Crystal; Space group; System; Functional; Remark; Result
monoclinic Mg₄ZrTiO₈; C2/m; uniaxial ε_[001] = +4.5%, ε⊥ = 0; PBEsol; -; "strain energy 20.23 meV atom⁻¹; tension-positive uniaxial stress 12.69 GPa"
BSb; -; free-standing 2D crystal, biaxial strain ε∥ = +2%; LDA; -; "strain energy 18.69 meV atom⁻¹; avg. in-plane σ2D (tension > 0) 2.486 N/m"
zincblende MgS; -; under uniaxial strain of +1.5% in the [111] direction; PBE+D3(BJ); -; "strain energy 1.180 meV atom⁻¹; tension-positive uniaxial stress 1.154 GPa"
Y2Sc2InN5; R3m; -3% biaxial strain in the (11-20) plane; PET-OMat-S (machine-learned potential); -; "strain energy 28.42 meV atom⁻¹; mean in-plane stress (negative in compression) -12.10 GPa"
tetragonal Cu₆InSn; P4/mmm; (001) plane strained biaxially by +1%; PBE; doubtful; strain energy 1.370 meV atom⁻¹
tetragonal Sr₂RuSnO₆; I4/m; (001) plane strained biaxially by -1.6%; MACE-MPA-0 (machine-learned potential); -; "strain energy 4.944 meV atom⁻¹; mean in-plane stress (negative in compression) -3.877 GPa"
monoclinic LaTaO₄; P2/c; under uniaxial strain of -0.5% in the [001] direction; PET-OMat-S (machine-learned potential); -; "strain energy 0.213 meV atom⁻¹; tension-positive uniaxial stress -0.937 GPa"
orthorhombic LaScO₃; -; uniaxial ε_[100] = +4.5%, ε⊥ = 0; MACE-MPA-0 (machine-learned potential); -; "strain energy 19.82 meV atom⁻¹; tension-positive uniaxial stress 10.22 GPa"
hexagonal Mg₂Ti₃O₈; P6₃mc; under uniaxial strain of -1.5% in the [0001] direction; rigid-ion Morse (force field); -; "strain energy 1.118 meV atom⁻¹; tension-positive uniaxial stress -2.124 GPa"
trigonal AgCuAl; P3m1; under uniaxial strain of -2.4% in the [0001] direction; PET-OMAD-S (machine-learned potential); -; "strain energy 4.753 meV atom⁻¹; tension-positive uniaxial stress -4.436 GPa"
tetragonal Mo₂CuNiAl₈; P4/mmm; (100) plane strained biaxially by -3.6%; EAM (force field); -; "strain energy 3.331 meV atom⁻¹; mean in-plane stress (negative in compression) -0.929 GPa"
tetragonal Sn₂P; I4₁/amd; (001) plane strained biaxially by +0.75%; PET-MAD-S 1.6 (machine-learned potential); -; "strain energy 0.789 meV atom⁻¹; mean in-plane stress (negative in compression) 0.706 GPa"
orthorhombic Ba₃SrBi₂; Immm; (010) plane strained biaxially by +0.75%; PET-OMat-S (machine-learned potential); -; "strain energy 0.704 meV atom⁻¹; mean in-plane stress (negative in compression) 0.326 GPa"
alpha-Si₃N₄; P31c; (0001) plane strained biaxially by -2.4%; SevenNet-0+D3(BJ) (machine-learned potential); -; "strain energy 17.43 meV atom⁻¹; mean in-plane stress (negative in compression) -11.23 GPa"
monoclinic Y₂GeSnO₇; Cm; (010) plane strained biaxially by -0.75%; LAK; doubtful: it includes the strain energy of another functional's geometry; strain energy 1.006 meV atom⁻¹
LaY; P-6m2; +3.6% biaxial strain in the (0001) plane, other dimensions held; PBEsol; doubtful; strain energy 19.75 meV atom⁻¹
orthorhombic Mg₃PAs; Pmm2; (001) plane strained biaxially by +3%; r2SCAN; -; "strain energy 14.85 meV atom⁻¹; mean in-plane stress (negative in compression) 3.380 GPa"
orthorhombic SnGeSi₂O₈; Cmm2; under uniaxial strain of -2% in the [100] direction; PBE; -; "strain energy 5.138 meV atom⁻¹; tension-positive uniaxial stress -8.521 GPa"
tetragonal Na₂HgO₂; I4/mmm; (001) plane strained biaxially by +1.6%; PBE; -; "strain energy 1.556 meV atom⁻¹; mean in-plane stress (negative in compression) 1.129 GPa"
trigonal HfSSe; P3m1; under uniaxial strain of -1.5% in the [0001] direction; rev-vdW-DF2; -; "strain energy 0.760 meV atom⁻¹; tension-positive uniaxial stress -0.730 GPa"
ZrMoC2; P4/mmm; +1.5% biaxial strain in the (001) plane; PET-OMAD-S (machine-learned potential); -; "strain energy 9.217 meV atom⁻¹; mean in-plane stress (negative in compression) 8.444 GPa"
trigonal PtCo₂Ni; P3m1; under uniaxial strain of -2.4% in the [1-100] direction; EAM (force field); -; "strain energy 3.004 meV atom⁻¹; tension-positive uniaxial stress -3.284 GPa"
tetragonal Hf₄Sn₂SiGeO₁₆; P-4m2; uniaxial ε_[100] = -3%, ε⊥ = 0; PET-OMAD-S (machine-learned potential); doubtful: the cells may differ in a second way, such as a distortion that only some of them made, so their differences needn't come from the stated change; "strain energy 10.84 meV atom⁻¹; tension-positive uniaxial stress -10.71 GPa"
rhombohedral SiGe; R-3m; (11-20) plane strained biaxially by -1%; LDA; -; "strain energy 2.573 meV atom⁻¹; mean in-plane stress (negative in compression) -2.022 GPa"